Computed values

We ran DD-PBE0 on self-trapped holes (a peroxide at charge +2) in amorphous Ga-Zn oxide (Ga:Zn = 1:5) (remark: a learned potential made the glass; not checked against measurements, and a related check on crystals missed) and found that its standard deviation over sites at the top of the valence band of the transition level (+2/0) is 0.21 eV and its standard deviation over sites at the top of the valence band of the transition level above valence band (+2/0) is 0.22 eV.